Simulation summary

Crystal & Symmetry & System & experiment & Functional & Remark & Result \\
\hline
C$_{5}$Si$_{4}$Zr & P3m1, no. 156 & - & - & DFT (LDA) & doubtful & hole mass (harmonic mean over directions) 0.745 m_e \\
α-boron & - & +2.4% biaxial strain in the (11-20) plane & unstrained B (β-rhombohedral, R-3m): hole mass 1.8 m_e & LMBJ & - & hole mass (harmonic mean over directions) 0.313 m_e \\
scandium thiophosphate & P$\bar{1}$, no. 2 & -1.5% biaxial strain in the (001) plane & - & rev-vdW-DF2 & - & hole mass (harmonic mean over directions) 1.218 m_e; energy relative to the unstrained cell 2.729 meV/atom; mean in-plane stress, positive in tension -1.275 GPa \\
Y2Si2O7 & P21/m & +1% biaxial strain in the (010) plane, other dimensions held & - & DFT (PBEsol) & doubtful & hole mass (harmonic mean over directions) 4.652 m_e \\
AuNbN2 & R-3m & - & - & SCAN & doubtful: the gap is so narrow that the bands may be inverted & hole mass (harmonic mean over directions) 0.079 m_e \\
Ba$_{3}$Bi$_{4}$O$_{9}$ & R32, no. 155 & - & - & DFT (PBEsol) & - & hole mass (harmonic mean over directions) 0.474 m_e \\
Cd$_{2}$O$_{8}$Pb$_{3}$ & C2/m, no. 12 & - & - & DFT (r2SCAN) & doubtful & hole mass (harmonic mean over directions) 2.052 m_e \\
ilmenite-type zinc metasilicate & - & +3.6% uniaxial strain along [0001] & - & hybrid DFT (HSE06) & doubtful & hole mass (harmonic mean over directions) 1.640 m_e \\
Cs$_{2}$O$_{2}$Pd & Immm, no. 71 & - & - & DFT (r2SCAN) & - & hole mass (harmonic mean over directions) 1.521 m_e \\
MgO$_{3}$Sn$_{2}$ & C2/m, no. 12 & -3% biaxial strain in the (001) plane, other dimensions held & - & DFT (LDA) & - & hole mass (harmonic mean over directions) 0.884 m_e \\
sulphur dioxide & Aea2, no. 41 & - & - & DFT (LDA) & - & hole mass (harmonic mean over directions) 1.436 m_e \\
Ca$_{2}$MgTe$_{3}$ & Immm, no. 71 & - & - & WC & - & hole mass (harmonic mean over directions) 0.329 m_e \\
silver dimolybdate & P$\bar{1}$, no. 2 & +1% biaxial strain in the (100) plane & - & r2SCAN+rVV10 & doubtful & hole mass (harmonic mean over directions) 1.926 m_e \\
C$_{2}$H$_{6}$N$_{4}$Se$_{2}$ & P2$_{1}$/c, no. 14 & +1.5% biaxial strain in the (001) plane & - & DFT (LDA) & - & hole mass (harmonic mean over directions) 1.354 m_e \\
M'-YTaO4 & P2/c & - & - & MGGAC & - & hole mass (harmonic mean over directions) 1.990 m_e \\
Li4In2Al2Se3S5 & P1 & - & - & DFT (r2SCAN) & doubtful & hole mass (harmonic mean over directions) 0.739 m_e \\
H3Se2 & P1 & at 2 GPa & - & rev-vdW-DF2 & doubtful & hole mass (harmonic mean over directions) 0.866 m_e \\
La4SeS3O4 & Cm & at 2 GPa & - & DFT (r2SCAN) & doubtful & hole mass (harmonic mean over directions) 0.848 m_e \\
C$_{16}$H$_{11}$N$_{3}$ & P$\bar{1}$, no. 2 & at 1 GPa & - & rVV10 & - & hole mass (harmonic mean over directions) 1.879 m_e \\
Br$_{2}$Cl$_{4}$CsMnRb & I$\bar{4}$m2, no. 119 & - & - & DFT (PBEsol) & doubtful & hole mass (harmonic mean over directions) 1.295 m_e \\
O$_{8}$SrZn$_{7}$ & P3m1, no. 156 & - & - & DFT (r2SCAN) & - & hole mass (harmonic mean over directions) 0.768 m_e \\
C$_{10}$H$_{6}$Tl$_{2}$F$_{4}$N$_{4}$ & C2/m, no. 12 & at 1 GPa & - & DFT (LDA) & doubtful & hole mass (harmonic mean over directions) 2.255 m_e \\
CaV2O6 & C2/m & -1.5% uniaxial strain along [010], other dimensions held & - & MS0 & - & hole mass (harmonic mean over directions) 3.539 m_e \\
NaGaCl3Br & Cm & -3.6% uniaxial strain along [010], other dimensions held & - & DFT (PBEsol) & doubtful & hole mass (harmonic mean over directions) 1.815 m_e \\